DFT results

Co8Al intermetallic (I4/mmm) by r²SCAN -> mean atomic volume 11 Å³ per atom